DFT results

formula  symmetry  method  result
TaW  Pm-3m  TM  calculated band gap 0.00 eV
V2CGe  P63/mmc  RPA@r2SCAN  energy of formation -0.52 eV/atom